Calculated properties

Fe14ZnGa (Cmmm) by r²SCAN -> electrons per atom (filled shells, Fe 3d) 6.8, band centre from the Fermi level (filled shells, Fe 3d) -2.41 eV, electrons per atom (filled shells, Zn 3d) 9.9, band centre from the Fermi level (filled shells, Zn 3d) -7.58 eV, electrons per atom (filled shells, Ga 4s) 1.3, band centre from the Fermi level (filled shells, Ga 4s) -7.70 eV
Re₂Lu₅O₁₂ (C2/m) by r²SCAN -> electrons per atom (filled shells, Lu 5d) 1.2, band centre from the valence band top (filled shells, Lu 5d) -4.74 eV, electrons per atom (filled shells, Lu 4f) 14, band centre from the valence band top (filled shells, Lu 4f) -3.75 eV, electrons per atom (filled shells, Re 5d) 4.5, band centre from the valence band top (filled shells, Re 5d) -5.18 eV
C₂H₆Ag₂N₁₂ (C2/c) by r2SCAN+rVV10 -> electrons per atom (filled shells, Ag 4d) 9.8, band centre from the valence band top (filled shells, Ag 4d) -2.59 eV, electrons per atom (filled shells, C 2p) 1.7, band centre from the valence band top (filled shells, C 2p) -5.86 eV, electrons per atom (filled shells, N 2p) 3.3, band centre from the valence band top (filled shells, N 2p) -5.34 eV
Ti4Zn2In5 (P2/m) by r²SCAN -> electrons per atom (filled shells, Ti 3d) 3.0, band centre from the Fermi level (filled shells, Ti 3d) -1.33 eV, electrons per atom (filled shells, Zn 3d) 9.9, band centre from the Fermi level (filled shells, Zn 3d) -7.52 eV, electrons per atom (filled shells, In 5s) 1.1, band centre from the Fermi level (filled shells, In 5s) -6.08 eV
PdFe₂Nb₈Sb₄ (I-42m) by r²SCAN -> electrons per atom (filled shells, Sb 5s) 1.4, band centre from the Fermi level (filled shells, Sb 5s) -10.59 eV, electrons per atom (filled shells, Sb 5p) 3.5, band centre from the Fermi level (filled shells, Sb 5p) -3.97 eV
Sc2HfAlN (P4/mmm) by r²SCAN -> electrons per atom (filled shells, Sc 3d) 1.8, band centre from the Fermi level (filled shells, Sc 3d) -2.35 eV, electrons per atom (filled shells, Hf 5d) 2.9, band centre from the Fermi level (filled shells, Hf 5d) -2.60 eV, electrons per atom (filled shells, Al 3p) 2.6, band centre from the Fermi level (filled shells, Al 3p) -2.36 eV
SnCs₃S₃ (C2/c) by r2SCAN+rVV10 -> electrons per atom (filled shells, Cs 5p) 6.0, band centre from the valence band top (filled shells, Cs 5p) -8.19 eV, electrons per atom (filled shells, Sn 5s) 1.2, band centre from the valence band top (filled shells, Sn 5s) -7.55 eV, electrons per atom (filled shells, Sn 5p) 2.2, electrons per atom (filled shells, S 3p) 5.0
AcInTeO6 (P-31c) by r²SCAN -> electrons per atom (filled shells, O 2p) 4.9, band centre from the valence band top (filled shells, O 2p) -1.92 eV
AlCuLa₂S₅ (Cmc2₁) by r²SCAN -> electrons per atom (filled shells, S 3p) 4.7, band centre from the valence band top (filled shells, S 3p) -2.79 eV
melilite-type MgBa₂Ge₂O₇ by r²SCAN -> electrons per atom (filled shells, O 2p) 5.2, band centre from the valence band top (filled shells, O 2p) -1.42 eV
Ba₂DyCu₃O₇ (Dy-123) (Pmmm) by r²SCAN -> electrons per atom (filled shells, O 2p) 5.1, band centre from the Fermi level (filled shells, O 2p) -2.71 eV
C₃₂H₂₂CuF₂N₆S₄ (C2/m) by r2SCAN+rVV10 -> electrons per atom (filled shells, H 1s) 0.6, band centre from the valence band top (filled shells, H 1s) -7.08 eV, electrons per atom (filled shells, S 3p) 4.4, band centre from the valence band top (filled shells, S 3p) -2.98 eV, electrons per atom (filled shells, F 2p) 5.1, band centre from the valence band top (filled shells, F 2p) -7.17 eV
Au₂B₂SeS₃ (C2) by r²SCAN -> electrons per atom (filled shells, Au 5d) 9.7, band centre from the valence band top (filled shells, Au 5d) -3.40 eV, electrons per atom (filled shells, B 2p) 2.3, electrons per atom (filled shells, Se 4p) 4.3, band centre from the valence band top (filled shells, Se 4p) -3.98 eV, electrons per atom (filled shells, S 3p) 4.4
C₄H₅N₃O₅ (P-1) by r2SCAN+rVV10 -> electrons per atom (filled shells, C 2p) 2.2, band centre from the valence band top (filled shells, C 2p) -5.18 eV, electrons per atom (filled shells, H 1s) 0.5, band centre from the valence band top (filled shells, H 1s) -7.09 eV, electrons per atom (filled shells, O 2p) 4.6, band centre from the valence band top (filled shells, O 2p) -3.26 eV
InBa₂Se₄ (P-1) by r2SCAN+rVV10 -> electrons per atom (filled shells, Ba 5p) 6.0, band centre from the valence band top (filled shells, Ba 5p) -12.49 eV, electrons per atom (filled shells, In 5s) 1.0, band centre from the valence band top (filled shells, In 5s) -6.04 eV, electrons per atom (filled shells, In 5p) 1.7, electrons per atom (filled shells, Se 4p) 4.9
Zn₂NiCo (I4/mmm) by r²SCAN -> electrons per atom (filled shells, Co 3d) 7.9, band centre from the Fermi level (filled shells, Co 3d) -2.62 eV, electrons per atom (filled shells, Ni 3d) 9.1, band centre from the Fermi level (filled shells, Ni 3d) -1.85 eV, electrons per atom (filled shells, Zn 3d) 10, band centre from the Fermi level (filled shells, Zn 3d) -7.59 eV